Calculated properties

crystal; case; theory; remark; thermodynamic threshold (T = 0 K) [eV]
the gas-phase dissociative electron attachment e⁻ + Mo(OH)4 → Mo(OH)3 + OH⁻; -; r2SCAN-D4//ωB97X-D3(BJ); not checked against measurements; 2.06
gas-phase dissociative ionization e⁻ + 1-C4H8 → CH3CHCHCH2⁺ + H + 2 e⁻; parent molecule: 1-butene; CCSD(T)//ωB97X-D3(BJ); -; 11.02
gas-phase dissociative electron attachment e⁻ + Ir(OMe)3 → Ir(OMe)2 + OCH3⁻; -; r2SCAN-D4//ωB97X-D3(BJ); "not checked against measurements; a ground state's spin is unsure"; 1.42
the gas-phase ion-pair formation e⁻ + GeMeI3 → GeI3⁻ + CH3⁺ + e⁻; -; r2SCAN-D4//ωB97X-D3(BJ); not checked against measurements; 9.17
gas-phase ion-pair formation e⁻ + Ta(NtBu)(NH2)3 → Ta(NtBu)(NH2)2⁺ + NH2⁻ + e⁻; -; ωB97M-V//ωB97X-D3(BJ); not checked against measurements; 10.10
the gas-phase ion-pair formation e⁻ + TaMeCl2 → TaCl2⁺ + CH3⁻ + e⁻; -; r2SCAN-D4//ωB97X-D3(BJ); "not checked against measurements; a ground state's spin is unsure"; 10.75
the gas-phase dissociative ionization e⁻ + HfEt(NMe2)2 → HfEt(NMe2) + NMe2⁺ + 2 e⁻; -; PBE0-D3(BJ)//ωB97X-D3(BJ); "not checked against measurements; the spin-orbit correction may lower a closed shell slightly too much; a ground state's spin is unsure; the ion is taken intact, though it has a lower isomer"; 12.57
F⁺ fragment ion production via e⁻ + TaF₃Cl₂ → TaF₂Cl₂ + F⁺ + 2e⁻ in the gas phase; -; CCSD(T)//ωB97X-D3(BJ); not checked against measurements; 23.06
gas-phase dissociative ionization e⁻ + SiMe(OEt)2 → Si(OEt)2 + CH3⁺ + 2 e⁻; -; r2SCAN-D4//ωB97X-D3(BJ); not checked against measurements; 11.95
dissociative electron attachment to gas-phase WOI yielding I⁻ and WO; -; B2GP-PLYP-D3(BJ)//ωB97X-D3(BJ); "not checked against measurements; a ground state's spin is unsure"; 0.27
gas-phase dissociative ionization e⁻ + ZnMe(NHtBu) → ZnMe + NHtBu⁺ (rearranged) + 2 e⁻; -; B2GP-PLYP-D3(BJ)//ωB97X-D3(BJ); not checked against measurements; 8.30
the gas-phase dissociative ionization e⁻ + Cu(acac)(PF3) → Cu(acac)⁺ + PF3 + 2 e⁻; acac: acetylacetonato; B2GP-PLYP-D3(BJ)//ωB97X-D3(BJ); "not checked against measurements; the double hybrid and the other functionals disagree"; 9.99
gas-phase dissociative electron attachment e⁻ + InMe(OH) → In(OH)⁻ + CH3; -; CCSD(T)//ωB97X-D3(BJ); not checked against measurements; 0.51
the gas-phase ion-pair formation e⁻ + PH2(NCO) → PH(NCO)⁺ + H⁻ + e⁻; -; ωB97M-V//ωB97X-D3(BJ); not checked against measurements; 10.91
dissociative electron attachment to gas-phase VOBr₃ yielding O⁻ and VBr₃; -; ωB97M-V//ωB97X-D3(BJ); "not checked against measurements; unsure, as CCSD(T) disagrees; the double hybrid and the other functionals disagree"; 3.62
Cl⁺ fragment ion production via e⁻ + SnOCl₂ → SnOCl + Cl⁺ + 2e⁻ in the gas phase; -; B2GP-PLYP-D3(BJ)//ωB97X-D3(BJ); not checked against measurements; 15.76
gas-phase dissociative electron attachment e⁻ + RuMe2 → RuMe⁻ + CH3; -; B2GP-PLYP-D3(BJ)//ωB97X-D3(BJ); not checked against measurements; 1.70
gas-phase dissociative electron attachment e⁻ + InMe2(SMe) → InMe2 + SMe⁻; -; r2SCAN-D4//ωB97X-D3(BJ); not checked against measurements; 1.30
OH⁺ + Ba(OH) + 2e⁻ fragmentation channel of gas-phase Ba(OH)₂ under electron impact; -; PBE0-D3(BJ)//ωB97X-D3(BJ); not checked against measurements; 17.29
the gas-phase dissociative electron attachment e⁻ + Hf(NMe2)2(OH) → Hf(NMe2)2⁻ + OH; -; B2GP-PLYP-D3(BJ)//ωB97X-D3(BJ); not checked against measurements; 5.50
the gas-phase dissociative ionization e⁻ + Co(O)H2 → Co(O)H + H⁺ + 2 e⁻; -; ωB97M-V//ωB97X-D3(BJ); "not checked against measurements; unsure, as CCSD(T) disagrees; the double hybrid and the other functionals disagree; a species has a lower, rearranged form; the neutral has a lower form"; 14.83
the gas-phase dissociative electron attachment e⁻ + GeF4(OH2) → GeF4⁻ + H2O; -; r2SCAN-D4//ωB97X-D3(BJ); not checked against measurements; -1.21
formation of the AlH₂⁺/Br⁻ ion pair in electron collisions with free AlH₂Br molecules; -; ωB97M-V//ωB97X-D3(BJ); not checked against measurements; 8.16
gas-phase ion-pair formation e⁻ + Pd(allyl) → Pd⁺ + allyl⁻ + e⁻; -; B2GP-PLYP-D3(BJ)//ωB97X-D3(BJ); not checked against measurements; 9.62
the gas-phase dissociative ionization e⁻ + C2F4 → C2F3 + F⁺ + 2 e⁻; parent molecule: tetrafluoroethylene; ωB97M-V//ωB97X-D3(BJ); -; 22.93
gas-phase dissociative electron attachment e⁻ + InH2Me → InH2 + CH3⁻; -; PBE0-D3(BJ)//ωB97X-D3(BJ); not checked against measurements; 2.70
electron-impact polar dissociation of Ag(C₂H₄) gas to Ag⁻ + C₂H₄⁺; -; CCSD(T)//ωB97X-D3(BJ); not checked against measurements; 9.28
the gas-phase ion-pair formation e⁻ + ZnMe2(PH3) → ZnMe(PH3)⁺ + CH3⁻ + e⁻; -; r2SCAN-D4//ωB97X-D3(BJ); not checked against measurements; 8.41
gas-phase dissociative ionization e⁻ + Hdmae → NMe2 + CH2CH2OH⁺ (rearranged) + 2 e⁻; parent molecule: 2-dimethylaminoethanol; B2GP-PLYP-D3(BJ)//ωB97X-D3(BJ); this method's mean absolute error is over its lab check's limit; 9.68
the gas-phase dissociative electron attachment e⁻ + VO(OiPr)2 → V(OiPr)2 + O⁻; -; B2GP-PLYP-D3(BJ)//ωB97X-D3(BJ); not checked against measurements; 4.97
gas-phase electron-impact dissociative ionization e + Ni(O₂CH)₂ → Ni(O₂CH)⁺ + O₂CH + 2e; -; B2GP-PLYP-D3(BJ)//ωB97X-D3(BJ); "not checked against measurements; a ground state's spin is unsure"; 12.66
reaction MnBr(CO)₄(g) + e⁻ → Mn(CO)₄⁺(g) + Br(g) + 2e⁻; -; ωB97M-V//ωB97X-D3(BJ); "not checked against measurements; far from the other functionals; a ground state's spin is unsure"; 9.91